DFT results

the reaction Ir(cyclo[C(CH2)CHCHCHCH])* → Ir* + cyclo[C(CH2)CHCHCHCH]* on Ir(211)
functional: optB88-vdW//rev-vdW-DF2
remark: this method puts whole depositions too far uphill
ΔE_r (each adsorbed species calculated separately): 0.39 eV

the reaction SiF3I* → SiF3* + I* on Si-terminated TaSi2(10-12)
functional: RPBE//rev-vdW-DF2
remark: not checked against measurements; the surface itself rearranges
ΔE_r (each adsorbed species calculated separately): -0.78 eV

the reaction Si2H6* → SiH3SiH2* + H* on Si-terminated C49-TiSi2(021) (axes a < c < b)
functional: rev-vdW-DF2
remark: not checked against measurements
ΔE_r (each adsorbed species calculated separately): -1.21 eV

Si(001) 2×1 surface without co-adsorbates, reaction PCl2* → PCl* + Cl* (decomposition of an adsorbed fragment; the group's Cl moves to a surface Si atom that is two bonds from its site, and its P atom bonds to a surface Si atom that is two bonds from its site) at the two atoms of one dimer (Si-PCl2 and Si-Cl), 2.36 nm² surface cell
functional: rev-vdW-DF2//r²SCAN+rVV10
remark: not checked against measurements; a bare dimer is flat rather than buckled in some state
reaction energy (negative = exothermic): -0.69 eV
ΔE_r to the product at the lowest-energy site found: -1.14 eV

splitting of SiCl(CH3)3* into co-products SiCl(CH3)2* and CH3* on the (0001) face of ruthenium
functional: optB88-vdW//rev-vdW-DF2
remark: not checked against measurements
ΔE_r (each adsorbed species calculated separately): -0.87 eV

CH2CHCH2* + O* -> CH2CCH2* + OH* on Cu (111)
functional: r²SCAN+rVV10//rev-vdW-DF2
remark: not checked against measurements
ΔE_r (each adsorbed species calculated separately): 0.32 eV

SiF2CH3* → SiFCH3* + F* on the Si-terminated NbSi2(10-12) surface
functional: rev-vdW-DF2
remark: not checked against measurements
ΔE_r (each adsorbed species calculated separately): 0.20 eV

elementary step cyclo[CH(SiCl)CHCHCHCH]_ads → Cp_ads + SiCl_ads at the silicon-terminated NiSi2(111) surface
functional: r²SCAN+rVV10//rev-vdW-DF2
remark: not checked against measurements
ΔE_r (each adsorbed species calculated separately): 0.46 eV

amorphous Ta2O5 with 4.7 OH per nm², reaction O-H* + Mo(NMe2)4 → O-Mo(NMe2)3* + HNMe2 (with further changes of bonds; Mo(NMe2)4 = tetrakis(dimethylamido)molybdenum), 1.27 nm² cell
functional: rev-vdW-DF2//r²SCAN+rVV10
remark: not checked against measurements; one patch of a glass that a learned potential made; other bonds change too; the slab has a lower form
ΔE, separated reactants → separated products: -2.02 eV

the reaction cyclo[C(CHCH3)CHCHCHCH]* → cyclo[C(CCH3)CHCHCHCH]* + H* on Si-terminated CoSi2(111)
functional: optB88-vdW//rev-vdW-DF2
remark: not checked against measurements
ΔE_r (each adsorbed species calculated separately): 0.50 eV

CH3N(C)CH2* + O* -> CH3N(C)CH* + OH* on W (110)
functional: RPBE//rev-vdW-DF2
remark: not checked against measurements
ΔE_r (each adsorbed species calculated separately): 0.90 eV

elementary step MoNI* → MoN* + I* on β-Mo2N(001) (Mo/N termination)
functional: r²SCAN+rVV10//rev-vdW-DF2
remark: this method puts whole depositions too far uphill
ΔE_r (each adsorbed species calculated separately): 0.21 eV

bare TiN(100), reaction toluidine → C7H8N* + H* (by C-H scission, on the surface's metal atoms; toluidine = p-toluidine), 1.16 nm² cell
functional: optB88-vdW//r²SCAN+rVV10
remark: not checked against measurements
energy change from isolated reactants to adsorbed products, surface annealed: -0.51 eV

dissociation of adsorbed Al(N(CH3)2)(acac) into adsorbed Al(N(CH3)2) and adsorbed acac on the Al/Sc-terminated Al3Sc(111) surface, acac: acetylacetonate
functional: RPBE//rev-vdW-DF2
remark: this method puts whole depositions too far uphill
ΔE_r (each adsorbed species calculated separately): 0.18 eV

amorphous TiO2 with 4.1×10¹⁴ OH/cm², reaction [C6H5N]H* + Ru(EtCp)2 → [C6H5N]Ru(EtCp)* + EtCpH (Ru(EtCp)2 = bis(ethylcyclopentadienyl)ruthenium) at a full inhibitor layer of aniline (bound by aniline + OH* → C6H6N* + H2O; 2.7 per nm²), 1.46 nm² supercell
functional: optB88-vdW//r²SCAN+rVV10
remark: not checked against measurements; one patch of a glass that a learned potential made
final-state energy with products adsorbed, relative to reactants at infinite separation: 0.05 eV

amorphous HfO2 with 6.7×10¹⁴ OH/cm², reaction [C4H9S]* + Ru(EtCp)2 → EtCp* + [C4H9S]Ru(EtCp) (Ru(EtCp)2 = bis(ethylcyclopentadienyl)ruthenium) at a full inhibitor layer of butanethiol (bound by BuSH + OH* → C4H9S* + H2O; 3.3 per nm²), less one molecule per cell,, 1.19 nm² supercell
functional: r²SCAN+rVV10
remark: not checked against measurements; one patch of a glass that a learned potential made; the separated products may be too high
ΔE, separated reactants → separated products: 2.87 eV

Hf(CH3NCH2)(ads) → Hf(ads) + CH3NCH2(ads) on HfN(100) with mixed Hf/N termination
functional: RPBE//rev-vdW-DF2
remark: this method puts whole depositions too far uphill; the program warned about an electronic state
ΔE_r (each adsorbed species calculated separately): 0.92 eV

the reaction CH3C(C)O* → CH2C(C)O* + H* on Mo(110)
functional: optB88-vdW//rev-vdW-DF2
remark: not checked against measurements
ΔE_r (each adsorbed species calculated separately): -0.20 eV

reaction Ti(CH3)CpCl2* + H* → TiCpCl2* + CH4* on Al-terminated γ-TiAl(110)
functional: rev-vdW-DF2
remark: this method puts whole depositions too far uphill
ΔE_r (each adsorbed species calculated separately): -0.69 eV

CH2NH* → CH2* + NH* step on the Ni/Si-terminated NiSi(010) slab (bulk axes ordered b < a < c)
functional: rev-vdW-DF2
remark: not checked against measurements
ΔE_r (each adsorbed species calculated separately): -0.53 eV

SiBrI2* → SiBrI* + I* on the Si-terminated Mo3Si(110) surface
functional: rev-vdW-DF2
remark: not checked against measurements
ΔE_r (each adsorbed species calculated separately): 0.07 eV

amorphous SiO2 with 4.1×10¹⁴ OH/cm², reaction [C2H3O2]* + Mo(CO)6 → [C2H3O2]Mo(CO)5* + CO at a full inhibitor layer of acetic acid (bound by AcOH + OH* → C2H3O2* + H2O; 3.4 per nm²), 1.45 nm² supercell
functional: HSE06-D3(BJ)//r²SCAN+rVV10
remark: not checked against measurements; one patch of a glass that a learned potential made; the slab has a lower form
final-state energy with products adsorbed, relative to reactants at infinite separation: 0.15 eV
ΔE, separated reactants → separated products: 0.37 eV

C2H6_ad → 2 CH3_ad on Al/Ni-terminated NiAl(110)
functional: r²SCAN+rVV10//rev-vdW-DF2
remark: not checked against measurements
ΔE_r (each adsorbed species calculated separately): 0.72 eV

clean (10-10) surface of AlN, reaction Zn (adatom) + Al (top layer) → Zn (top layer) + Al (adatom) (an adatom's exchange into the top layer), 1.23 nm² surface cell
functional: RPBE//r²SCAN+rVV10
remark: not checked against measurements
reaction energy (negative = exothermic): 1.63 eV

amorphous CaMgSi2O6, reaction Si-O + H2O → Si-OH + H-O of one molecule with one Si-O bond, at one 1.91 Å bond picked for a low product, with the attacked Si bonded to 5 O, and the leaving O to 2 Si and 1 Mg at angles of 93° and 138° to the bond
functional: PBE0-D3(BJ) on r²SCAN+rVV10 geometries
remark: the same calculation in r2SCAN+rVV10 missed its lab check on reaction energies; a learned potential made the glass; other bonds change too; the search is unsure in glasses with a metal
ΔE_r with respect to the isolated gas molecule and the empty glass host (exothermic if < 0): -1.01 eV

H atom transfer from adsorbed CH2N to the Al-terminated θ-CuAl2(001) surface, leaving HCN*
functional: r²SCAN+rVV10//rev-vdW-DF2
remark: not checked against measurements; the surface itself rearranges
ΔE_r (each adsorbed species calculated separately): 1.16 eV

otherwise H-terminated Si0.75Ge0.25(001)-(2×1), reaction Cl* + H* → HCl(g) (recombinative desorption) at the two atoms of one dimer (Si-Cl and Si-H), 2.41 nm² surface cell
functional: ωB97M-V//r²SCAN+rVV10
remark: not checked against measurements; one random arrangement of the alloy
reaction energy with products at infinite separation: 3.16 eV
surface reaction energy excluding product desorption: 2.93 eV
energy cost of desorbing the gaseous product from the surface: 0.22 eV

otherwise H-covered Si(110), reaction Cl* + H* → HCl(g) (recombinative desorption) at two top atoms that surface each other across a trough (Si-Cl and Ge-H), 1.25 nm² cell
functional: RPBE//r²SCAN+rVV10
remark: not checked against measurements
reaction energy with products at infinite separation: 2.29 eV
surface reaction energy excluding product desorption: 2.32 eV
energy cost of desorbing the gaseous product from the surface: -0.03 eV

H transfer to the surface (H2O* → OH* + H*) on the Si-terminated (112) slab of tetragonal MoSi2 with a preadsorbed O layer of 7.3 atoms nm⁻², surface cell area 1.24 nm²
functional: RPBE//rev-vdW-DF2
remark: not checked against measurements; the surface itself rearranges; the layer rearranges into a lower form than its reference; the layer has a lower arrangement that the search missed; may include a further rebuilding of the surface
ΔE_r (each adsorbed species calculated separately): -1.32 eV

step c-[CCHCH2CHCHCHCHCH](ad) → c-[CCCH2CHCHCHCHCH](ad) + H(ad) on the Si-terminated (011) facet of IrSi (b < a < c)
functional: optB88-vdW//rev-vdW-DF2
remark: not checked against measurements
ΔE_r (each adsorbed species calculated separately): -0.03 eV

amorphous Al2O3 with 7.2×10¹⁴ OH/cm², reaction O-[C4H11Si]* + MoCl5 → O-MoCl4* + [C4H11Si]Cl at a full inhibitor layer of butylsilane (bound by SiH3(nBu) + H* → SiC4H11* + H2; 2.7 per nm²), 1.11 nm² supercell
functional: r²SCAN+rVV10
remark: not checked against measurements; one patch of a glass that a learned potential made; the separated products may be too high; the slab has a lower form
ΔE, separated reactants → separated products: -0.47 eV

splitting of CH2OH* into co-products CH2* and OH* on the (111) face of nickel
functional: RPBE//rev-vdW-DF2
remark: not checked against measurements
ΔE_r (each adsorbed species calculated separately): -0.55 eV